DFT results

[r²SCAN] BeCd₄Se₃Te₂ in Imm2: lowest zone-center optical phonon frequency (negative if imaginary) = 28.22 1/cm
[PBEsol] Zr₃CuGa₅ in P6̄2m: lowest zone-center optical phonon frequency (negative if imaginary) = 99.45 1/cm, ab-plane electron-phonon resistivity at 300 K = 109.5 micro-ohm cm, c-axis ρe-ph at 300 K = 122.6 micro-ohm cm, electron-phonon interaction constant lambda = 0.969, mean free path of electrons at 300 K = 1.605 nm
[PET-MAD-S 1.6 (machine-learned potential)] Nb₄AlC₂P in P6̄m2: lowest zone-center optical phonon frequency (negative if imaginary) = 102.8 1/cm
[PBEsol] SrCaMg₄Si₂Sn₂ in Amm2, using the SrCaMg₄Ga₂Sn₂ cell parameters: lowest zone-center optical phonon frequency (negative if imaginary) = 63.62 1/cm
[PBEsol] MgWRh₂ in P4/mmm, biaxial ε∥ = +4.5%, (100) plane: lowest zone-center optical phonon frequency (negative if imaginary) = 116.5 1/cm
[B3LYP+SOC] Mg₂As₂S₄BrCl in Cm: lowest zone-center optical phonon frequency (negative if imaginary) = 41.25 1/cm
[HSE06+D3] InGaSeTe in P3m1, under biaxial strain of -1.5% in the (0001) plane, other dimensions fixed: lowest zone-center optical phonon frequency (negative if imaginary) = 12.47 1/cm
[HSE06] Ti₃AuRh₂ in P4/mmm (remark: doubtful): lowest zone-center optical phonon frequency (negative if imaginary) = 63.61 1/cm
[HSE06] SrZn₃Ga in I4mm: lowest zone-center optical phonon frequency (negative if imaginary) = 70.02 1/cm
[PET-OMat-S (machine-learned potential)] Pd₅Tl in Cmmm: lowest zone-center optical phonon frequency (negative if imaginary) = 93.49 1/cm
[PBEsol] Ta₂Si in P3̄m1: lowest zone-center optical phonon frequency (negative if imaginary) = 117.1 1/cm
[HSE06] AgZn₂AlTe₄ in I4̄2m: lowest zone-center optical phonon frequency (negative if imaginary) = 44.80 1/cm
[MACE-MPA-0 (machine-learned potential)] WRuAl2 in I4/mmm: lowest zone-center optical phonon frequency (negative if imaginary) = 18.59 1/cm
[HSE06] Mg₃Zn₃S₂Se₄ in Cm, -1% uniaxial strain parallel to [010]: lowest zone-center optical phonon frequency (negative if imaginary) = 53.66 1/cm
[HSE06] NbSi₂ in Cmcm, under biaxial strain of +2.4% in the (001) plane, other dimensions fixed: lowest zone-center optical phonon frequency (negative if imaginary) = 91.20 1/cm
[MACE-MPA-0+D3(BJ) (machine-learned potential)] PbZnBr₂I₂ in C2/m: lowest zone-center optical phonon frequency (negative if imaginary) = 36.22 1/cm